Computed values

single Mo adatom on bare rutile TiO2(110), before reaction with the surface; rev-vdW-DF2 (remark: the same calculation in r2SCAN+rVV10 missed its lab check; depends on the slab's thickness); binding energy against the free atom (positive if bound) 3.04 eV
isolated Ir adatom on Al(111), adsorbate–surface reactions permitted; PBEsol (remark: the same calculation in r2SCAN+rVV10 missed its lab check; it reacts with the surface, and a lower structure may well be missing); binding energy against the free atom (positive if bound) 7.56 eV
single Ni adatom on monolayer MoS<sub>2</sub>, before reaction with the surface; rev-vdW-DF2 (remark: the same calculation in r2SCAN+rVV10 missed its lab check; the program warned about an electronic state); binding energy against the free atom (positive if bound) 3.42 eV
lone W ad-atom directly on ZrN(100), with no layer in between, before reaction with the surface; r²SCAN+rVV10 (remark: this method missed its lab check); binding energy against the free atom (positive if bound) 4.08 eV